LDA gives AgMnSe2 (space group R3m) (remark: doubtful: it relaxed to a cell whose proportions differ from the given one's by over 8%) an orbital moment of the most magnetic element of 0.055 μB. LDA gives CoNi4 (space group I4/m) an orbital moment of the most magnetic element of 0.065 μB, a Poisson's ratio (Hill average) of 0.292, a longitudinal speed of sound in a polycrystal of 6.606 km/s, a transverse speed of sound in a polycrystal of 3.577 km/s and an elastic Debye temperature of 551.1 K. GGA-PBEsol gives CrMn2Co (space group Fm-3m) (remark: doubtful) an orbital moment of the most magnetic element of 0.013 μB. r2SCAN+rVV10 predicts that Mn3Al (space group P63/mmc) (cell parameters taken from Mn3Ga) (remark: doubtful) has an orbital moment of the most magnetic element of 0.002 μB.